trigonal Cd$_3$Hg$_2$Zn$_3$S$_8$ [P3m1] was studied in GGA-PBEsol, where its computed min. direct gap equals 0.549 eV.

tetragonal AgCuInGaSe$_4$ [I$\bar{4}$] (+1% isotropic strain within the (100) plane) was studied in r²SCAN, where its E(ε) − E(0) equals 0.875 meV per atom and its average in-plane normal stress (+ tensile, − compressive) equals 0.594 GPa.

Within PET-OMat-S (machine-learned potential), orthorhombic Sr$_2$LiAgIn$_4$Pb$_2$ [Amm2] is found to have a min. optical phonon freq. at Γ (imag. as negative) of 27.90 cm-1.

Within HSE, tetragonal TaRh [P4/mmm] is found to have a DOS within ~0.2 eV of E$_F$ of 0.578 states/eV per atom and a ⟨v$_F$⟩ of 8.192 10⁵ m/s.

Within HSE, rhombohedral LiNbF$_6$ [R$\bar{3}$] is found to have a computed min. direct gap of 7.428 eV.

Ga5Al3Bi8 [Amm2] (on the lattice of Ga5Al3Sb8) was studied in BLYP, where its DOS within ~0.4 eV of E$_F$ equals 0.055 states/eV per atom.

RbTaI6 [C2/m] was studied in HSE06+D3, where its density equals 4.791 g/cm^3, its average nearest-neighbor distance ⟨d$_{NN}$⟩ equals 2.889 Å, its unit cell dimension a equals 9.158 Å, its b lattice parameter equals 11.34 Å, its lattice parameter c equals 7.250 Å and its lattice angle β of the conventional cell equals 108.8 degrees.

trigonal AuCo$_2$InSn$_4$ [P$\bar{3}$m1] was studied in MACE-MPA-0 (machine-learned potential), where its arithmetic mean of the Voigt and Reuss shear moduli equals 37.04 GPa, its E$_{VRH}$ equals 96.41 GPa, its C11 equals 129.9 GPa, its C12 equals 54.52 GPa, its C13 equals 48.83 GPa and its C33 equals 167.2 GPa.